Task: estimate the DFT-LDA result for ordered PtGe₀.₅Si₀.₅ (P2₁, No. 4).
Answer: mean bond length between the Pt site and its 13 nearest neighbours 2.944 Å